Calculations on Ta5Nb4Pt (space group P4/mmm) with r²SCAN yield a R at λ = 450 nm of 49 %, a R at λ = 550 nm of 56 %, a R at λ = 633 nm of 63 % and a R at λ = 650 nm of 64 %.
Calculations on tetragonal Nb3Mo2 (space group I4/mmm) with r²SCAN yield a R at λ = 450 nm of 60 %, a R at λ = 550 nm of 60 %, a R at λ = 633 nm of 61 % and a R at λ = 650 nm of 61 %.
Calculations on orthorhombic CaLaGe2 (space group Amm2) with r²SCAN yield a R at λ = 450 nm of 42 %, a R at λ = 550 nm of 43 %, a R at λ = 633 nm of 41 % and a R at λ = 650 nm of 40 %.
Calculations on orthorhombic AgCu5S4 (space group Pmmn) with r²SCAN yield a R at λ = 450 nm of 25 %, a R at λ = 550 nm of 15 %, a R at λ = 633 nm of 13 % and a R at λ = 650 nm of 15 %.
Calculations on tetragonal Y2Ir4GaGe3 (space group P-4m2) with r²SCAN yield a R at λ = 450 nm of 47 %, a R at λ = 550 nm of 48 %, a R at λ = 633 nm of 53 % and a R at λ = 650 nm of 54 %.
Calculations on monoclinic La6SnP2Te3 (space group C2/m) with r²SCAN+rVV10 yield a R at λ = 450 nm of 32 %, a R at λ = 550 nm of 29 %, a R at λ = 633 nm of 24 % and a R at λ = 650 nm of 24 %.
Calculations on rhombohedral YCu4ZnGa2 (space group R-3m) with r²SCAN yield a R at λ = 450 nm of 49 %, a R at λ = 550 nm of 59 %, a R at λ = 633 nm of 77 % and a R at λ = 650 nm of 78 %.
With r²SCAN, we obtain for hexagonal SrLaNi4Si2 (space group P-6m2) a R at λ = 450 nm of 44 %, a R at λ = 550 nm of 51 %, a R at λ = 633 nm of 50 % and a R at λ = 650 nm of 51 %.